{"formula": "In3AlN4", "sg": "Pmn21", "case": "(010) surface", "xc": "the study of adsorption in HSE06+D4 (starting from r2SCAN's structures)", "HSE06+D4 adsorption energy of oxygen [eV]": 2.13, "HSE06+D4 adsorption energy of sulfur [eV]": -0.69, "E_ads(O) − E_ads(S) (HSE06+D4) [eV]": 2.82}